Calculated properties

PBEsol gives GaBP2 [P-3m1] a calculated bandgap energy of 0.0 eV.
CHGNet 0.3.0 (machine-learned potential) predicts that HfSiS [#129] (at p = 6 GPa) (remark: without LO-TO splitting) has an ω_max(Γ) of 360 cm^-1.
PBE predicts that ordered MgS0.5Se0.5 [#160] (remark: without LO-TO splitting) has an ω_max(Γ) of 365 cm^-1.
PBEsol gives Au2I3 [#167] an electronic density of states near the Fermi level (within about 0.2 eV) of 0.824 states/eV per atom.
When InP (F-43m) is measured, the Knoop hardness is 535 kgf/mm² (sphalerite, H15 load), the longitudinal speed of sound is 5.13 km/s (zincblende, 300 K), the transverse speed of sound is 3.1 km/s and the Debye temperature is 422 K (300 K, calorimetric). MACE-MPA-0 (machine-learned potential) predicts that indium(III) phosphide has a Vickers hardness H_V from an empirical formula of 4.309 GPa, a longitudinal wave velocity of the polycrystalline aggregate of 4.856 km/s, a transverse elastic wave velocity in the polycrystal of 2.510 km/s and a θ_D from elastic constants of 279.8 K.
PET-MAD-S 1.6 (machine-learned potential) gives ZnSiN2 [P3m1] (+2% biaxial strain in the (11-20) plane) an elastic strain energy of 9.974 meV atom⁻¹ and an avg. in-plane stress (+ = tension) of 7.372 GPa.
PBEsol predicts that CuAl [#187] ([1-100] axis strained by +2%, remaining dimensions unchanged) (remark: doubtful) has a σ (uniaxial, tension positive) of 2.938 GPa.
WC gives calcium magnesium nitride [#164] a cell volume per atom of 13 Å³ per atom.